compound & symmetry & case & functional & remark & result \\
\hline
amorphous In-Ga-Zn-O (In:Ga:Zn = 3:2:1) & - & In atom (bonded to 5 O; 3.53 Å from the defect) at an O vacancy (charge +2; the missing O was bonded to 1 In and 2 Ga; nearest metals Ga at 1.7 Å, In at 2.4 Å, Ga at 2.9 Å, Ga at 3.0 Å and In at 3.4 Å) & r2SCAN meta-GGA & not checked against measurements; a learned potential made the glass; includes a lasting rearrangement of the glass; without the cell's charged background, about 0.2 eV higher per unit of positive charge; with the core hole its sign may differ & initial-state In 1s binding-energy shift (relative to its element's mean in the defect-free film) 0.24 eV; initial-state In 1s binding-energy shift (relative to the same atom without the defect) 0.01 eV \\
a bilayer of α-In2Se3-type In2S3 (fourfold side up) on α-In2Se3-type In2S3 (fourfold side down) sliding from AbBcA BaCcB to AbBcA CbAaC stacking & - & at +2% biaxial strain, sites lettered from the bottom, anions in capitals & r2SCAN+rVV10 & not checked against measurements; a change to the β form may be easier than sliding & sliding barrier 25.18 meV per unit cell; sliding barrier per area 1.868 meV/Å² \\
bare GaAs(111)A-(2×2) & - & neutral S atom on As's site, 1.66 nm² simulation cell & r2SCAN+rVV10 & includes a rearrangement of the surface & Bader charge of the S atom (in the second atomic layer (a fourfold site)) -0.96 e \\
titanium disilicide & Fddd, no. 70 & freestanding 0.87-nm-thick (111)-oriented thin film, a < b < c setting, 14 atomic layers, Si-terminated on both faces with the cut 0.28 Å above the next Si layer, ordered O adlayer of 4.4 atoms/nm² on the top face, 300 K, current along [1-10] & r2SCAN meta-GGA & not checked against measurements; partly reconstructed from the ideal cut; for the clean film: partly reconstructed from the ideal cut & ratio to the clean film's ballistic conductance (along the same crystal direction) 0.866 \\
gaseous ScCl3(thf)⁺ & - & doublet, cation of: trichloro(tetrahydrofuran)scandium & ωB97X-D3(BJ) & - & Hirshfeld charge on the Sc atom 0.65 e; least positive Hirshfeld charge on one Cl atom -0.16 e; most positive Hirshfeld charge on one Cl atom 0.02 e; Hirshfeld charge on the tetrahydrofuran ligand 0.47 e; Hirshfeld spin population on the Sc atom 0.01; lowest Hirshfeld spin population on one Cl atom 0.00 \\
Al(CH₃)₂Cl on the Al-terminated (110) surface of Al₃Ti precovered with 17.9 Ti/nm² & - & periodic surface cell of 1.4 square nanometres & rev-vdW-DF2 & the program warned about an electronic state; an adsorbate has partly split; an adsorbed state may be short-lived; it may split as it lands & shortest bond from adsorbate Al to surface Ti 2.71 Å; shortest bond from adsorbate C to surface Ti 2.23 Å; shortest bond from adsorbate Cl to surface Ti 2.52 Å; longest Al-C bond length within the adsorbate 2.23 Å; Al-Cl bond length within the adsorbate 2.70 Å \\
molybdenum & Im-3m, no. 229 & atomic Si_ads on the (110) face, Si line density of one atom per 8.1 Å of ledge, unreconstructed vicinal (5 4 -1) face with ledges along [1-11] and terraces 11.5 Å across & DFT (PBEsol) & the same calculation in r2SCAN+rVV10 missed its lab check & binding energy to the step (from its best terrace site to its best step site, positive if it gathers at steps) 0.81 eV; change in the step energy per length (on moving the Si from the terrace to the step) -99 meV/Å; log10 of the ratio of its best step site's occupancy to its best terrace site's (dilute Boltzmann estimate at 25 °C) 13.7; log10 of the ratio of its best step site's occupancy to its best terrace site's (dilute Boltzmann estimate at 200 °C) 8.6; log10 of the ratio of its best step site's occupancy to its best terrace site's (dilute Boltzmann estimate at 400 °C) 6.1 \\
BP (F-43m) with a substitutional germanium concentration of 2.7×10²¹ cm⁻³ (6.25% of the boron sublattice) & - & regularly spaced neutral dopants, constrained to the pristine r2SCAN cell, no SO coupling & HSE06 on r2SCAN geometries & this method missed its lab check; the Fermi level is uncertain & Fermi level above the valence band edge 2.214 eV \\
amorphous In-Ga-Zn oxide (In:Ga:Zn = 4:1:1) & - & O atom (bonded to 4 In; 3.50 Å from the defect) at interstitial H (charge -1; as H on metal; nearest metals Ga at 1.6 Å, In at 2.0 Å, In at 3.1 Å, In at 3.3 Å and In at 3.4 Å) & HSE06 on r2SCAN geometries & such values missed their lab check; a learned potential made the glass; usually not the lowest form at this charge; includes a lasting rearrangement of the glass; the sign means little, as η is near 1 & quadrupole coupling C_Q of ¹⁷O 2.31 MHz \\
amorphous In-Ga oxide (In:Ga = 1:5) & - & O atom (bonded to 1 In and 2 Ga; 3.73 Å from the defect) at an O vacancy with one H 2.2 Å away (charge -1; as H on metal; the missing O was bonded to 3 Ga; the metals nearest to the vacant site are Ga at 1.5 Å, Ga at 1.6 Å, Ga at 2.2 Å, In at 3.2 Å and Ga at 3.4 Å) & r2SCAN meta-GGA & not checked against measurements; a learned potential made the glass; metals trap two of the electrons, and in HSE06 such forms are almost never as stable as charge +1; without the cell's charged background, about 0.2 eV higher per unit of positive charge; with the core hole its sign may differ & initial-state O 1s binding-energy shift (relative to its element's mean in the defect-free film) 0.30 eV; initial-state O 1s binding-energy shift (relative to the same atom without the defect) -0.02 eV \\
silicon & Fd-3m, no. 227 & Hf interstitial at the perfect 60° dislocation, Burgers vector 1/2⟨110⟩, line along ⟨110⟩, glide plane (111), core structure: glide set, with a 5/7 ring and its core atoms paired along the line, one defect per 15.4 Å of line & HSE06 on r2SCAN geometries & not checked against measurements & most stable charge state (at the core, Fermi level at mid-gap) 1 e; most stable charge state (in the bulk, Fermi level at mid-gap) 1 e; transition level above the bulk valence band (+1/0, at the core) 0.61 eV; transition level above the bulk valence band (+3/+2, in the bulk) 0.07 eV; transition level above the bulk valence band (+2/+1, in the bulk) 0.25 eV; transition level above the bulk valence band (+1/0, in the bulk) 0.95 eV \\
rutile tin dioxide & - & Agᵢ diffusion, path: the lowest for long-range travel along one line, charge +1 & r2SCAN meta-GGA & not checked against measurements & migration barrier at a hydrostatic volume change of -1.5% 0.139 eV; migration barrier at a hydrostatic volume change of +1.5% 0.091 eV; migration barrier at -2% biaxial strain in the (001) plane 0.174 eV; migration barrier at +2% biaxial strain in the (001) plane 0.059 eV; migration barrier at -1% strain under uniaxial stress along [100] in the most favourable orientation 0.113 eV; migration barrier at +1% strain under uniaxial stress along [100] in the most favourable orientation 0.101 eV \\
aqueous [GeF2(OH)]⁻ & - & trigonal pyramidal, singlet & B3LYP-D4/C-PCM with 12 explicit outer waters & - & mean bond length from Ge to F 1.899 Å; mean bond length from Ge to hydroxide 1.889 Å; number of hydrogen bonds donated to the outer waters 1; number of hydrogen bonds accepted from the outer waters 4 \\
bare TiN(100) & - & N atom (in C4H12NSi; bonded to 2 C and Si, and to Ti of the surface) of the adsorbed product of the step SiH2(NEt2)2 → SiH2(NEt2)* + NEt2*, coverage 0.86 per nm² & PBEsol ΔSCF on r2SCAN+rVV10 geometries & its lab check passed, but had no case like this; the program warned about the relaxation's electronic state; the product may have lower forms; the hole is probably overscreened in this small cell & core-level N 1s binding energy (from the Fermi level, calibrated to one measured line) 400.00 eV; core-level N 1s binding-energy shift (relative to the substrate's own line) 2.57 eV \\
gaseous ScPhCl2 & - & name: dichloro(phenyl)scandium & binary-encounter-Bethe (BEB) theory on G0W0 levels//ωB97X-D3(BJ) & not checked against measurements & electron-impact ionization rate coefficient (Maxwellian electrons, kT = 2 eV) 6.8e-16 m³/s; electron-impact ionization rate coefficient (Maxwellian electrons, kT = 3 eV) 5.6e-15 m³/s; electron-impact ionization rate coefficient (Maxwellian electrons, kT = 5 eV) 3.6e-14 m³/s; electron-impact ionization rate coefficient (Maxwellian electrons, kT = 10 eV) 1.8e-13 m³/s \\
amorphous In-Ga-Zn-O (In:Ga:Zn = 2:3:1) & - & H atom (of a hydroxyl; nearest O at 0.984 and 1.94 Å; its O has In at 2.23 Å (which has 6 O), In at 2.26 Å (5 O), In at 2.40 Å (6 O)) at interstitial H (charge +1; as a hydroxyl; nearest metals Ga at 2.5 Å, In at 2.6 Å, In at 2.6 Å, In at 2.8 Å and Zn at 3.2 Å) & HSE06 on r2SCAN geometries & such values missed their lab check, which had only other elements; a learned potential made the glass; includes a lasting rearrangement of the glass & quadrupole coupling C_Q of ²H 0.242 MHz; field-gradient asymmetry η 0.06 \\
In2O3 (Ia-3) with S on 4.17% of the O sites (1.9×10²¹ cm⁻³) & - & periodic array of neutral dopants, at the undoped r2SCAN lattice, no spin-orbit coupling & r2SCAN meta-GGA & not checked against measurements & band velocity relative to the undoped band's (corrected for the array's band folding, conduction band, at the level that one electron per dopant would reach) 0.99; spectral weight kept by the unfolded band (conduction band, at the level that one electron per dopant would reach) 95 %; share of the band on S (conduction band, at the level that one electron per dopant would reach) 2.7 %; share of the band on the replaced atom before doping (conduction band, at the level that one electron per dopant would reach) 1.9 % \\
am-HfO₂ with a surface OH concentration of 6.7 per nm² & - & surface O atom (bonded to Hf, and to W of the adsorbate; 0.1 Å above the adsorbate-free surface's top heavy atom) beside reacted WCl6 (split into Cl5W (on Hf and O) and Cl (on Hf)), coverage 0.84 × 10¹⁴ cm⁻² & HSE06 ΔSCF on r2SCAN+rVV10 geometries & its lab check passed, but had no case like this; one small patch, and a learned potential made the glass; other products may be lower; less sure, as electrons probably drifted into a level that the hole pulls down & core-level O 1s binding energy (from the vacuum level of the adsorbate-free surface, calibrated to one measured line) 536.44 eV; core-level O 1s binding-energy shift (relative to the substrate's own line) 2.09 eV \\
bare Re(0001) & - & ordered monolayer of the carboxylic acid C9H18O2 (R-COOH → RCOO* + ½ H2, R = octyl), 4.36 molecules per nm², 2 per cell & optB88-vdW on rev-vdW-DF2 geometries & not checked against measurements; noisy by about 0.05 eV & work function of the uncoated surface 5.26 eV \\
gaseous GaH2I & - & name: dihydridoiodogallium & binary-encounter-Bethe (BEB) theory on G0W0 levels//ωB97X-D3(BJ) & not checked against measurements & electron energy at the peak of the ionization cross section 58 eV \\
polar o-phase (Pca21) ZrO₂ (001) film with 6 layers of metal ions and vacuum on both sides & - & c as the polar axis, (1×2) cell, adsorbates: 2 OH⁻ (positive face) and 2 H⁺ (negative face), defects per 53 Å² cell: 2 Ga_Zr and 1 V_O, dopant site: outermost cation layer at the negative polar face & PBEsol on r2SCAN+rVV10 geometries & not checked against measurements; sensitive to the arrangement of H & change on doping in the vacuum-level step (polarization's positive face minus polarization's negative face) 0.15 eV \\
amorphous In-Ga oxide (In:Ga = 2:1) & - & O atom (bonded to 1 In and 2 Ga; 3.84 Å from the defect) at interstitial H (charge +1; as a hydroxyl; nearest metals In at 2.5 Å, In at 2.6 Å, In at 2.8 Å, Ga at 2.9 Å and In at 3.0 Å) & r2SCAN meta-GGA & such values missed their lab check; a learned potential made the glass; includes a lasting rearrangement of the glass & quadrupole coupling C_Q of ¹⁷O 4.97 MHz; field-gradient asymmetry η 0.83 \\
amorphous Ga-Zn mixed oxide with a molar Ga-to-Zn ratio of 1:5 & - & O atom (bonded to 1 Ga and 3 Zn at 1.84 to 2.09 Å), pristine, quenched model 6 & r2SCAN meta-GGA & such values missed their lab check; a learned potential made the glass; the sign means little, as η is near 1 & quadrupole coupling C_Q of ¹⁷O 3.12 MHz; field-gradient asymmetry η 0.90 \\
the reaction Al(CH3)3* + PtF6* → Al(CH3)3F* + PtF5* on Pt(111) & - & - & harmonic transition-state theory on r2SCAN+rVV10//rev-vdW-DF2 & the same calculation in rev-vdW-DF2 missed its lab check on barriers; a bond is so stretched that an adsorbate may be little more than its pieces; only an estimate, as no saddle converged & log10 of the forward rate constant in s⁻¹ (200 °C, per site at unit coverages) 12.7; log10 of the forward rate constant in s⁻¹ (300 °C, per site at unit coverages) 12.6; log10 of the forward rate constant in s⁻¹ (400 °C, per site at unit coverages) 12.6; log10 of the backward rate constant in s⁻¹ (300 °C, per site at unit coverages) -6.2 \\